* Sc3InGa2Al4P10 in C2, No. 5: PET-MAD-S 1.6 (machine-learned potential) shear modulus (Hill average) 26.33 GPa, Young's modulus (Hill average) 70.72 GPa, Poisson's ratio (Hill average) 0.343, longitudinal speed of sound in a polycrystal 6.098 km/s, transverse speed of sound in a polycrystal 2.981 km/s, elastic Debye temperature 352.5 K
* Cd8SeTe7 in R3m: Stillinger-Weber (force field) shear modulus (Hill average) 20.90 GPa, Young's modulus (Hill average) 54.09 GPa, elastic constant C11 73.87 GPa, elastic constant C12 30.21 GPa, elastic constant C13 27.42 GPa, elastic constant C33 76.83 GPa
* LiFeO3 in R-3: MACE-MPA-0+D3(BJ) (machine-learned potential) shear modulus (Hill average) 25.36 GPa, Young's modulus (Hill average) 68.86 GPa, Poisson's ratio (Hill average) 0.358
* CdZn3S2Se2 in Pmm2, No. 25: Stillinger-Weber (force field) shear modulus (Hill average) 29.75 GPa, Young's modulus (Hill average) 78.22 GPa, Poisson's ratio (Hill average) 0.315, longitudinal speed of sound in a polycrystal 4.733 km/s, transverse speed of sound in a polycrystal 2.462 km/s, elastic Debye temperature 290.8 K
* AgRbK2Cl4 in P2/m, No. 10: PET-MAD-S 1.6 (machine-learned potential) shear modulus (Hill average) 9.79 GPa, Young's modulus (Hill average) 24.98 GPa, Poisson's ratio (Hill average) 0.276, longitudinal speed of sound in a polycrystal 3.304 km/s, transverse speed of sound in a polycrystal 1.837 km/s, elastic Debye temperature 196.9 K
* FeRh2Ga3 in P4/mmm, on the lattice of FeRh2Al3: PET-OMat-S (machine-learned potential) shear modulus (Hill average) 90.24 GPa, Young's modulus (Hill average) 236.7 GPa, elastic constant C11 324.8 GPa, elastic constant C12 149.4 GPa, elastic constant C13 152.3 GPa, elastic constant C33 325.3 GPa
* NiAgPt5 in R3m, No. 160: EAM (force field) shear modulus (Hill average) 59.31 GPa, Young's modulus (Hill average) 163.0 GPa, elastic constant C11 320.4 GPa, elastic constant C12 185.7 GPa, elastic constant C13 162.6 GPa, elastic constant C33 291.9 GPa
* Mo2Cr3C2 in C2/m, No. 12: PBEsol shear modulus (Hill average) 160.0 GPa, Young's modulus (Hill average) 412.8 GPa, Poisson's ratio (Hill average) 0.290, longitudinal speed of sound in a polycrystal 7.933 km/s, transverse speed of sound in a polycrystal 4.316 km/s, elastic Debye temperature 659.5 K
* MgTa2S4 in Imm2, at 4 GPa: r2SCAN shear modulus (Hill average) 33.11 GPa, Young's modulus (Hill average) 90.79 GPa, Poisson's ratio (Hill average) 0.371, longitudinal speed of sound in a polycrystal 4.832 km/s, transverse speed of sound in a polycrystal 2.188 km/s
* AuCuBr6 in P-3: PET-OMAD-S (machine-learned potential) shear modulus (Hill average) 7.00 GPa, Young's modulus (Hill average) 18.90 GPa, highest zone-centre vibration of the computed cell 206.7 cm⁻¹, energy relative to the R-3 order 16.15 meV/atom, Poisson's ratio (Hill average) 0.350, longitudinal speed of sound in a polycrystal 2.272 km/s
* GaAlBP3 in Imm2, No. 44: MACE-MPA-0 (machine-learned potential) shear modulus (Hill average) 42.49 GPa, Young's modulus (Hill average) 109.7 GPa, Poisson's ratio (Hill average) 0.291, Vickers hardness (empirical estimate) 6.415 GPa, longitudinal speed of sound in a polycrystal 6.741 km/s, transverse speed of sound in a polycrystal 3.660 km/s
* PdCo2Pt5Ni2 in P2/m: EAM (force field) shear modulus (Hill average) 63.94 GPa, Young's modulus (Hill average) 176.0 GPa, Poisson's ratio (Hill average) 0.377, longitudinal speed of sound in a polycrystal 4.418 km/s, transverse speed of sound in a polycrystal 1.967 km/s, elastic Debye temperature 279.3 K
* Cs2AgCoCl6 in P-3m1, No. 164: r2SCAN shear modulus (Hill average) 5.63 GPa, Young's modulus (Hill average) 14.42 GPa, elastic constant C11 27.37 GPa, elastic constant C12 7.66 GPa, elastic constant C13 -0.08 GPa
* Zr2V4TaMoGe4 in I4mm, No. 107, at the lattice parameters of Zr2Ti4TaMoGe4: PET-OMAD-S (machine-learned potential) shear modulus (Hill average) 40.39 GPa, Young's modulus (Hill average) 110.0 GPa, elastic constant C11 281.9 GPa, elastic constant C12 37.08 GPa, elastic constant C13 73.41 GPa, elastic constant C33 258.5 GPa
* Pb2Sn2S3Se in R-3m, No. 166: PET-OMAD-S (machine-learned potential) shear modulus (Hill average) 24.46 GPa, Young's modulus (Hill average) 63.57 GPa, elastic constant C11 84.65 GPa, elastic constant C12 28.26 GPa, elastic constant C13 45.13 GPa, elastic constant C33 68.32 GPa
* NbMnCoPt in Pmmm: PET-OMat-S (machine-learned potential) shear modulus (Hill average) 94.95 GPa, Young's modulus (Hill average) 230.4 GPa, Poisson's ratio (Hill average) 0.213, longitudinal speed of sound in a polycrystal 4.653 km/s, transverse speed of sound in a polycrystal 2.809 km/s, elastic Debye temperature 384.9 K